First-principles data

DFT (PBEsol) gives rhombohedral O8Pt3 in R-3 a K_0 of 140 GPa.

PET-OMAD-S (machine-learned potential) gives orthorhombic Hg2SSe2TeZn2 in Pmm2 a Hill-averaged shear modulus G_H of 19.51 GPa, a Young's modulus (Voigt–Reuss–Hill average) of 52.31 GPa, a max. Γ phonon freq. (computed cell) of 253.0 cm^-1, an E_mix (ref. Hg4SSe2Te and Zn4SSe2Te, both Pmm2) of 16.59 meV atom⁻¹, a VRH Poisson's ratio of 0.340 and a longitudinal sound velocity v_l (polycrystalline) of 3.435 km/s.

HSE06 hybrid DFT gives CsMgBeCl5 in P1 an atomic volume of 30.8 Å³ per atom.

DFT (PBEsol) gives rhombohedral Hg5Se3Te2 in R3m (remark: without LO-TO splitting) a maximum zone-center phonon frequency (no LO-TO splitting) of 169 cm^-1.

HSE06 hybrid DFT predicts that tetragonal PPt3Y in P4mm has an atomic volume of 17.2 Å³ per atom.

DFT-LDA predicts that trigonal Ge2SeSnTe2 in P3m1 has a ΔE_f of -0.21 eV per atom.

DFT (PBEsol) predicts that rhombohedral Ca2SeTe in R-3m has a calculated direct gap E_g,dir of 2.307 eV.

PET-OMat-S (machine-learned potential) predicts that Ag2CdSnSTe3 in Cm (-1% uniaxial strain along [010]) (remark: without LO-TO splitting) has a maximum zone-center phonon frequency (no LO-TO splitting) of 272 cm^-1.